Computed values

compound & space group & system & theory & remark & result \\
\hline
CuAuY2Si2 & P-6m2 & - & PET-MAD-S 1.6 (machine-learned potential) & without LO-TO splitting & highest phonon wavenumber at q = 0 (without LO–TO splitting) 350 1/cm \\
AlInPSb & Cc & (010) facet, thickness t = 12.7 Å & r²SCAN & - & IP 5.21 eV \\
Cu2BaO2 & I4_1/amd & - & LDA & doubtful: it includes the strain energy of another functional's geometry & ΔHf -1.56 eV per atom \\
perovskite NiLaO3 & R-3c & Ca_La defect, 1 out of 8 & HSE & doubtful: the k-mesh, or the interpolation on it, may be too coarse & DOS near EF (about ±0.4 eV) 0.072 states/eV per atom \\
SnAg2 & - & film, in (100) orientation,, about 7 Å thick, with indium in place of the outermost tin & HSE & doubtful & work function φ 3.90 eV \\
Ta3Mn3Co3AlGa2 & Imm2 & - & HSE & doubtful: it includes the strain energy of another functional's geometry & ΔHf 0.05 eV per atom \\
PtLaI & - & atomically thin sheet & r²SCAN & - & IP 5.33 eV \\
MoTaN2 & P-6m2 & - & r²SCAN & - & average volume per atom 10.4 Å³/atom \\
ThCr2Si2-type LaCo2Si2 & I4/mmm & Pt substituting for Co, 1 in 10 & GGA-PBEsol & - & DOS near EF (about ±0.4 eV) 0.799 states/eV per atom \\
NaHF2 & Pnnm & neutral F vacancy, 32-atom cell & HSE & - & computed largest eigenvalue gap in the neighborhood of the Fermi level 6.478 eV; computed energy gap between occupied and unoccupied states 1.695 eV; total magnetization of the cell 1 Bohr magnetons; maximum spin magnetic moment on a single atom 0.112 Bohr magnetons \\
SnZr8 & - & film, in (110) orientation,, roughly 14 Å in thickness, a {100} face of the cubic parent, outermost zirconium substituted with scandium & HSEsol & - & work function φ 3.36 eV \\
AlAg3La & I4mm & - & GGA-PBEsol & - & average volume per atom 21.1 Å³/atom \\